First-principles data

We ran r2SCAN+rVV10 on Tl₂PuGeTe₄ [#10] and found that its Tl-6s N(EF) per eV per Tl atom is 0.021, its Tl-6p N(EF) per eV per Tl atom is 0.014, its Pu-6d N(EF) per eV per Pu atom is 0.020, its Pu-5f N(EF) per eV per Pu atom is 0.64, its Ge-4s N(EF) per eV per Ge atom is 0.028 and its Ge-4p N(EF) per eV per Ge atom is 0.008.